| Formula | Symmetry | Case | Method | Remark | Result |
|---|---|---|---|---|---|
| Ti₂CoCu₃Al₂ | Pm, #6 | In substitutional on Al (5-fold site), doped with 12.5% indium | DFT (PBEsol) | - | electronic density of states near the Fermi level (within about 0.4 eV) 0.690 states/eV per atom |
| ScIrCoIn | F-43m | neutral Sc-on-In antisite, 32-atom cell | HISS | doubtful | electronic density of states near the Fermi level (within about 0.4 eV) 0.186 states/eV per atom |
| ScPd₆Sb | P4/mmm, #123 | neutral Sb-on-Sc antisite defect, 32-atom supercell | DFT (PBEsol) | - | electronic density of states near the Fermi level (within about 0.4 eV) 0.406 states/eV per atom |
| TiIrGe | Pnma, #62 | neutral missing Ir atom, 24-atom supercell | DFT (PBEsol) | - | electronic density of states near the Fermi level (within about 0.4 eV) 0.685 states/eV per atom |
| La₅Ir₂O₁₂ | C2/m, #12 | - | MGGAC | doubtful: a missing or small moment may come from starting with too little spin, or none | electronic density of states near the Fermi level (within about 0.4 eV) 0.325 states/eV per atom |
| TaMo3Se4Te4 | Cm | - | HISS | - | electronic density of states near the Fermi level (within about 0.4 eV) 0.238 states/eV per atom |
| Sr₃Pt₄Zn₄ | I4̄3m, #217 | Ba substitutional on Sr, doped with 8.33% barium | r2SCAN meta-GGA | - | electronic density of states near the Fermi level (within about 0.4 eV) 0.338 states/eV per atom |
| Zn₂VFe₃O₈ | R3̄m, #166 | S substitutional on O (next to 3 Fe and 1 Zn), 1 of 16 replaced | r2SCAN meta-GGA | doubtful: the run may have ended in a false, metastable or unconverged electronic or spin state | electronic density of states near the Fermi level (within about 0.4 eV) 0.443 states/eV per atom; spin polarization near E_F -17.83 %; cell spin magnetic moment 30.22 μB; highest spin moment of any atom 3.975 μB |
| Zr₅Pb₃Se | P6₃/mcm, #193 | S substitutional on Se, 1 of 4 replaced | HSE06 hybrid DFT | - | electronic density of states near the Fermi level (within about 0.4 eV) 0.370 states/eV per atom |
| BaPt₂Ga₂ | P4/nmm, #129 | neutral missing Ba atom, 30-atom supercell | DFT (PBEsol) | - | electronic density of states near the Fermi level (within about 0.4 eV) 0.522 states/eV per atom |
| Ir₄Mg₃Si | Fmmm, #69 | - | DFT (PBEsol) | - | electronic density of states near the Fermi level (within about 0.4 eV) 0.413 states/eV per atom |
| WRu₂Zn | Fm3̄m, #225 | - | DFT (PBEsol) | - | electronic density of states near the Fermi level (within about 0.4 eV) 0.221 states/eV per atom |